First-principles data

amorphous SiO₂ surface with an OH density of 4.1 nm⁻², MoO2Cl2 adsorbed on a full inhibitor layer of benzoic acid (bound by PhCOOH + OH* → C7H5O2* + H2O; 3.4 per nm²), less one molecule per cell,, 1.45 nm² cell by r2SCAN+rVV10 (remark: not checked against measurements; one patch of a glass that a learned potential made; the slab has a lower form) -> molecular adsorption energy (negative if bound) -0.95 eV
clean (100) surface of TiN, reaction GaCl3 → GaCl2* + Cl* at a full inhibitor layer of aniline (bound by aniline → C6H6N* + ½ H2; 4.5 per nm²), 1.78 nm² cell by rev-vdW-DF2//r2SCAN+rVV10 (remark: not checked against measurements; from a constrained structure, not a true saddle; other bonds change too; the top may be a constrained point on the way into the layer) -> transition-state energy (relative to the separated reactants) 0.40 eV, shift of the transition-state energy by the inhibitor (inhibited less uninhibited surface, each at its best site) 3.20 eV
amorphous Si₃N₄, surface groups: 4.3 NH₂/nm² + 4.3 NH/nm², reaction N-H* + Hf(NMe2)4 → N-Hf(NMe2)3* + HNMe2 (Hf(NMe2)4 = tetrakis(dimethylamido)hafnium) at a full inhibitor layer of 1,2-ethanedithiol (bound by ethanedithiol + NH2* → C2H5S2* + NH3; 3.4 per nm²), less one molecule per cell,, 1.16 nm² cell, gas at 10 Pa by transition-state theory on r2SCAN+rVV10 (remark: not checked against measurements; its edge-sharing tetrahedra may be unusually reactive; one patch of a glass that a learned potential made; the reference layer relaxed to a lower form; the slab has a lower form; with estimated vibrations) -> log10 of the prefactor of the reaction from the adsorbed state in s⁻¹ (250 °C) 9.9, log10 of the rate constant of the reaction from the adsorbed state in s⁻¹ (250 °C) -9.5
bare (110) face of tungsten, reaction HfCl4 → HfCl3* + Cl* at a full inhibitor layer of phenylphosphonic acid (bound by PhPO3H2 → PC6H6O3* + ½ H2; 2.0 per nm²), less one molecule per cell,, 1.48 nm² cell by r2SCAN+rVV10 (remark: other bonds change too) -> Bader charge of the reacting W atom at the transition state 0.21 e, Bader charge of the reacting Hf atom at the transition state 1.98 e, Bader charge of the reacting Cl atom at the transition state -0.67 e
bare (111) face of copper, reaction [C4H9S]* + Cu(hfac)2 → hfac* + [C4H9S]Cu(hfac) (Cu(hfac)2 = bis(hexafluoroacetylacetonato)copper) at a full inhibitor layer of butanethiol (bound by BuSH → C4H9S* + ½ H2; 6.1 per nm²), less one molecule per cell,, 1.48 nm² cell, gas at 10 Pa by transition-state theory on r2SCAN+rVV10 (remark: not checked against measurements; a surface atom is drawn up, over an unknown barrier; from a constrained structure, not a true saddle; the adsorbed precursor is ionized, so this holds only at about one per cell; the separated products may be too high; with estimated vibrations) -> log10 of the net rate per site in s⁻¹, ignoring competing reactions (150 °C) -16.9, log10 of the net rate per site in s⁻¹, ignoring competing reactions (250 °C) -13.9, log10 of the net rate per site in s⁻¹, ignoring competing reactions (350 °C) -11.8
amorphous HfO₂ surface with an OH density of 6.7 nm⁻², reaction O-H* + LaCp3 → O-La(C5H5)2* + CpH (LaCp3 = tris(cyclopentadienyl)lanthanum) at a full inhibitor layer of aniline (bound by aniline + OH* → C6H6N* + H2O; 4.2 per nm²), less one molecule per cell,, 1.19 nm² cell by ωB97M-V//r2SCAN+rVV10 (remark: not checked against measurements; a surface atom is drawn up, over an unknown barrier; an unconfirmed saddle; one patch of a glass that a learned potential made) -> transition-state energy (relative to the separated reactants) 1.08 eV, activation barrier (from the adsorbed state) 2.46 eV, shift of the transition-state energy by the inhibitor (inhibited less uninhibited surface, each at its best site) 2.21 eV
amorphous MoO3 with 4.1 OH per nm² (a model of molybdenum's native oxide), reaction O-H* + Mo(C6H6)2 → O-Mo(C6H6)(C6H6·H)*, 1.46 nm² cell, gas at 10 Pa by transition-state theory on r2SCAN+rVV10 (remark: this method missed its lab check on sticking probabilities; a higher saddle may lie on the way; a lower path may exist; a structure isn't fully relaxed; an unconfirmed saddle; an upper limit; one patch of a glass that a learned potential made; with estimated vibrations) -> log10 of the prefactor of the reaction from the adsorbed state in s⁻¹ (250 °C) 15.0, log10 of the rate constant of the reaction from the adsorbed state in s⁻¹ (250 °C) 1.0
Ru(0001) precovered with one monolayer of H in threefold fcc hollows, tricarbonyl(trimethylenemethane)ruthenium adsorbed, 1.01 nm² cell, gas at 10 Pa by transition-state theory on rev-vdW-DF2//r2SCAN+rVV10 (remark: not checked against measurements; another reaction may be faster) -> log10 of the equilibrium fractional coverage by the intact molecule, ignoring reactions (250 °C) -9.7
GaN(0001), with OH on three in four of the top Ga atoms and H2O on the rest, reaction O-H* + HfCl4 → O-HfCl3* + HCl, 1.05 nm² cell by rev-vdW-DF2//r2SCAN+rVV10 (remark: r2SCAN+rVV10 missed its lab check on barriers; a lower path may exist; other bonds change too; the polar slab has an unscreened field; the slab has a lower form) -> transition-state energy (relative to the separated reactants) -1.38 eV, largest barrier from a minimum on the path itself 0.43 eV
Mo(110) surface covered by half a monolayer of oxygen on triply coordinated sites in a (2×1) pattern, reaction [C4H9S]* + Ru(EtCp)2 → EtCp* + [C4H9S]Ru(EtCp) (Ru(EtCp)2 = bis(ethylcyclopentadienyl)ruthenium) at a full inhibitor layer of butanethiol (bound by BuSH → C4H9S* + ½ H2; 5.0 per nm²), less one molecule per cell,, 1.82 nm² cell by optB88-vdW//r2SCAN+rVV10 (remark: not checked against measurements; a higher saddle may lie on the way; from a constrained structure, not a true saddle; the reference layer relaxed to a lower form) -> transition-state energy (relative to the separated reactants) 2.62 eV, activation barrier (from the adsorbed state) 3.47 eV
amorphous InGaZnO₄ surface with an OH density of 6.9 nm⁻², reaction Ru(PhEt)(Et-chd) → Ru(PhEt)* + Et-chd (Ru(PhEt)(Et-chd) = (1-ethyl-1,4-cyclohexadiene)(ethylbenzene)ruthenium), 1.16 nm² cell by rev-vdW-DF2//r2SCAN+rVV10 (remark: not checked against measurements; one patch of a glass that a learned potential made; the slab has a lower form) -> reaction energy (from the separated reactants to the adsorbed products) -0.28 eV, reaction energy (from the separated reactants to the separated products) 0.45 eV, reaction energy (from the separated reactants to the separated products, with the surface annealed) 0.26 eV, desorption energy of the gaseous product 0.73 eV
amorphous Al₂O₃ surface with an OH density of 7.2 nm⁻², reaction O-[C4H12NSi]* + WCl5 → O-WCl4* + [C4H12NSi]Cl at a full inhibitor layer of bis(dimethylamino)dimethylsilane (bound by SiMe2(NMe2)2 + H* → SiC4H12N* + C2H7N; 1.8 per nm²), 1.11 nm² cell, gas at 10 Pa by transition-state theory on optB88-vdW//r2SCAN+rVV10 (remark: not checked against measurements; from a constrained structure, not a true saddle; one patch of a glass that a learned potential made; the slab has a lower form; the true top may be higher; with estimated vibrations) -> log10 of the reverse rate constant in s⁻¹ (400 °C) 7.6, log10 of the reaction probability per collision (400 °C) -1.4
H-terminated Si₀.₅Ge₀.₅(100)-(2×1) (one H per dimer atom), reaction Si-H* + MoF6 → Si-MoF5* + HF, 1.22 nm² cell by r2SCAN+rVV10 (remark: a structure isn't fully relaxed; one random arrangement of the alloy) -> lower bound on the transition state's imaginary frequency 784 cm-1
native cobalt oxide, modelled as wurtzite CoO(0001) with 5.7 bridging OH/nm², bis(ethylbenzene)molybdenum adsorbed, 1.40 nm² cell, gas at 10 Pa by transition-state theory on rev-vdW-DF2//r2SCAN+rVV10 (remark: not checked against measurements; this method nearly closes the oxide's gap) -> log10 of the equilibrium fractional coverage by the intact molecule, ignoring reactions (250 °C) -6.6
amorphous WO3 with 4.1 OH per nm² (a model of tungsten's native oxide), reaction C5H13O2Si* + H2O → C5H14O3Si + H* at a full inhibitor layer of trimethoxy(propyl)silane (bound by Si(nPr)(OMe)3 + H* → SiC5H13O2* + CH4O; 2.0 per nm²), 1.46 nm² cell, gas at 10 Pa by transition-state theory on optB88-vdW//r2SCAN+rVV10 (remark: r2SCAN+rVV10 missed its lab check on layers' densities and losses; one patch of a glass that a learned potential made) -> Arrhenius activation energy of the reaction from the adsorbed state (250 °C) 0.97 eV, log10 of the rate constant of the reaction from the adsorbed state in s⁻¹ (250 °C) 1.2, log10 of the reverse rate constant in s⁻¹ (250 °C) 2.8, Arrhenius activation energy of desorption of the gaseous product (250 °C) 1.30 eV, log10 of the rate constant of desorption of the gaseous product in s⁻¹ (250 °C) 6.9, log10 of the reaction probability per collision (250 °C) -11.3
Cu2O(100) with 5.6 bridging OH per nm² (a model of copper's native oxide), carrying the product of MoCp2H2 → MoH(C5H5)2* + H*, reaction MoH(C5H5)2* + H2 → MoH2(C5H5)* + CpH, 1.43 nm² cell, gas at 10 Pa by transition-state theory on r2SCAN+rVV10 (remark: not checked against measurements) -> log10 of the net rate per site in s⁻¹, ignoring competing reactions (150 °C) -20.5, log10 of the net rate per site in s⁻¹, ignoring competing reactions (250 °C) -16.1, log10 of the net rate per site in s⁻¹, ignoring competing reactions (350 °C) -13.1, log10 of the net rate per site in s⁻¹, ignoring competing reactions (450 °C) -10.9
Co(0001) precovered with one monolayer of H in threefold fcc hollows, reaction MoCl5 → MoCl4* + Cl*, 0.84 nm² cell, gas at 10 Pa by transition-state theory on optB88-vdW//r2SCAN+rVV10 (remark: r2SCAN+rVV10 missed its lab check on sticking probabilities; a product has no bond to the surface, and might desorb; another reaction may be faster; the saddle may be that of another motion) -> log10 of the reverse rate constant in s⁻¹ (250 °C) 11.3